Calculated properties

[DFT (r2SCAN)] La3RuGa (space group Pnma, no. 62): mean atoms-in-molecules (AIM) basin volume for La = 26.4 Å3, mean atoms-in-molecules (AIM) basin volume for Ru = 29.7 Å3, mean atoms-in-molecules (AIM) basin volume for Ga = 32.7 Å3
[DFT (r2SCAN)] La2RhPt3Sn4 (space group P-4m2, no. 115): mean atoms-in-molecules (AIM) basin volume for La = 22.8 Å3, mean atoms-in-molecules (AIM) basin volume for Rh = 21.7 Å3, mean atoms-in-molecules (AIM) basin volume for Pt = 25.9 Å3, mean atoms-in-molecules (AIM) basin volume for Sn = 20.0 Å3
[DFT (r2SCAN)] Y3CuAg2 (space group P4/mmm, no. 123): mean atoms-in-molecules (AIM) basin volume for Y = 17.1 Å3, mean atoms-in-molecules (AIM) basin volume for Cu = 26.0 Å3, mean atoms-in-molecules (AIM) basin volume for Ag = 29.8 Å3
[DFT (r2SCAN)] 6H-BaRuO3 (space group P63/mmc): mean atoms-in-molecules (AIM) basin volume for Ba = 21.5 Å3, mean atoms-in-molecules (AIM) basin volume for Ru = 10.4 Å3, mean atoms-in-molecules (AIM) basin volume for O = 11.8 Å3
[DFT (r2SCAN)] CaIrIn3 (space group Pnma): mean atoms-in-molecules (AIM) basin volume for Ca = 15.6 Å3, mean atoms-in-molecules (AIM) basin volume for Ir = 26.0 Å3, mean atoms-in-molecules (AIM) basin volume for In = 25.3 Å3
[r²SCAN+rVV10] TlCu3Te3 (space group R-3, no. 148): mean atoms-in-molecules (AIM) basin volume for Tl = 30.4 Å3, mean atoms-in-molecules (AIM) basin volume for Cu = 14.7 Å3, mean atoms-in-molecules (AIM) basin volume for Te = 34.6 Å3
[DFT (r2SCAN)] WNiP (space group P-62m, no. 189): mean atoms-in-molecules (AIM) basin volume for W = 13.5 Å3, mean atoms-in-molecules (AIM) basin volume for Ni = 9.8 Å3, mean atoms-in-molecules (AIM) basin volume for P = 13.1 Å3
[r²SCAN+rVV10] Sn3Bi2Sb6 (space group R-3m, no. 166): mean atoms-in-molecules (AIM) basin volume for Sn = 26.7 Å3, mean atoms-in-molecules (AIM) basin volume for Bi = 33.4 Å3, mean atoms-in-molecules (AIM) basin volume for Sb = 31.8 Å3
[r²SCAN+rVV10] Rb3PaU2Te6 (space group C2/m, no. 12): mean atoms-in-molecules (AIM) basin volume for Rb = 29.6 Å3, mean atoms-in-molecules (AIM) basin volume for Pa = 24.5 Å3, mean atoms-in-molecules (AIM) basin volume for U = 24.9 Å3, mean atoms-in-molecules (AIM) basin volume for Te = 48.7 Å3
[DFT (r2SCAN)] ThRhH6 (space group R-3m, no. 166): mean atoms-in-molecules (AIM) basin volume for Th = 20.1 Å3, mean atoms-in-molecules (AIM) basin volume for Rh = 16.1 Å3, mean atoms-in-molecules (AIM) basin volume for H = 5.5 Å3
[r²SCAN+U] Ba3SrFe2O9 (space group P-3m1, no. 164): mean atoms-in-molecules (AIM) basin volume for Ba = 22.1 Å3, mean atoms-in-molecules (AIM) basin volume for Sr = 14.7 Å3, mean atoms-in-molecules (AIM) basin volume for Fe = 6.6 Å3, mean atoms-in-molecules (AIM) basin volume for O = 12.8 Å3
[DFT (r2SCAN)] Ti8Si (space group I4/mmm, no. 139): mean atoms-in-molecules (AIM) basin volume for Ti = 15.5 Å3, mean atoms-in-molecules (AIM) basin volume for Si = 23.7 Å3